CdRuNiPb in No. 216 / GGA-PBEsol / lowest optical phonon at the zone centre (negative if imaginary) 112.9 cm⁻¹
Heusler TaNi2Al / WC / lowest optical phonon at the zone centre (negative if imaginary) 120.5 cm⁻¹
ordered TiSi0.5Ge0.5O4 in No. 119 / r2SCAN+D3(BJ)-ATM / lowest optical phonon at the zone centre (negative if imaginary) 130.3 cm⁻¹ / mean electronic relative permittivity 5.425 / long-wavelength refractive index (mean over directions) 2.329 / birefringence (extraordinary less ordinary index) -0.013
AgLaZnIn2 in No. 107 / HSE / lowest optical phonon at the zone centre (negative if imaginary) 67.85 cm⁻¹
CaAl2As2 in R-3m / GGA-PBEsol / lowest optical phonon at the zone centre (negative if imaginary) 87.74 cm⁻¹ / mean lattice thermal conductivity at 300 K 12.09 W/(m K) / lattice thermal conductivity across the c axis at 300 K 12.68 W/(m K) / lattice thermal conductivity along the c axis at 300 K 10.93 W/(m K) / mean lattice thermal conductivity at 300 K with a single isotope of each element 12.14 W/(m K)
ordered InSbS1.5Se1.5 in No. 160 / HSE06+D3(BJ) / lowest optical phonon at the zone centre (negative if imaginary) 22.84 cm⁻¹
Y2AsN in No. 123, at 2.5 gigapascals / GGA-PBEsol / lowest optical phonon at the zone centre (negative if imaginary) -165.3 cm⁻¹
NbRh2Hg in No. 139, (001)-plane biaxial strain: -1% / r²SCAN / lowest optical phonon at the zone centre (negative if imaginary) 95.87 cm⁻¹
TaZnPtNi in No. 119 / GGA-PBEsol / lowest optical phonon at the zone centre (negative if imaginary) 127.8 cm⁻¹ / resistivity from phonons at 300 K (in the basal plane) 30.54 μΩ cm / resistivity from phonons at 300 K (along c) 152.0 μΩ cm / electron-phonon coupling constant λ 0.479 / electrons' mean free path at 300 K 4.141 nm
K2BaTa2O7 in I4/mmm, at 16 GPa / GGA-PBEsol / lowest optical phonon at the zone centre (negative if imaginary) 73.34 cm⁻¹
Hf2IrAg in P4/mmm / r²SCAN / lowest optical phonon at the zone centre (negative if imaginary) -55.67 cm⁻¹
TaAgAl in No. 74 / HSE / lowest optical phonon at the zone centre (negative if imaginary) 44.75 cm⁻¹
BaAg5 in No. 216 / HISS / lowest optical phonon at the zone centre (negative if imaginary) 39.20 cm⁻¹
Sc2Ti4C3 in C2/m, on the lattice of Zr4Sc2C3 / r²SCAN / lowest optical phonon at the zone centre (negative if imaginary) 153.2 cm⁻¹
LiSr2LaSe4 in P2/m / GGA-PBEsol / lowest optical phonon at the zone centre (negative if imaginary) 45.87 cm⁻¹ / mean electronic relative permittivity 6.080 / long-wavelength refractive index (mean over directions) 2.466
L12 FePd3 in Pm-3m, at 2.5 GPa / HSE / lowest optical phonon at the zone centre (negative if imaginary) 137.7 cm⁻¹